r²SCAN+D3(BJ) run on Mg3ICl5 in P31m, neutral Mg-on-Cl antisite defect (Mg_Cl) (site 1 of 2), supercell size: 27 atoms finished: calculated largest spacing between adjacent energy levels near the Fermi level = 1.941 eV, calculated E_gap (HOMO-LUMO) = 1.006 eV
r2SCAN meta-GGA run on W2C in Pbcn, (010) surface, 9.1 Å film finished: WF = 4.41 eV; vs experiment: W2C (phase not stated): work function 3.8 eV
r2SCAN meta-GGA run on Zr2S3O in Pmc21 finished: average distance from S to its 3 nearest neighbors = 2.703 Å
r²SCAN+D3(BJ)-ATM run on YSc2N3 (001) in Cmcm, 7.0 Å thick layer finished: electron affinity = 2.67 eV
optB88-vdW run on HfTaSi2 in P4/mmm, neutral Hf-on-Ta antisite, 32-atom cell, from the pure elements (remark: doubtful: it includes the strain energy of another functional's geometry) finished: formation energy E_f = -1.31 eV
DFT (PBEsol) run on rock salt ZnO (110), 6.0 Å thick layer finished: surface energy σ = 1.54 J/m²
GFN1-xTB (tight binding) run on Co2Ni3Si10 in Immm finished: mean atomic volume = 14.3 Å^3/atom
DFT (PBEsol) run on SrLa, slab cut parallel to the (11-20) plane, around 8 Å in thickness finished: unit-cell parameter a = 6.443 Å, unit-cell parameter b = 6.671 Å, nearest-neighbor distance averaged over all atoms = 3.552 Å, separation of the outermost nuclei along the surface normal = 6.374 Å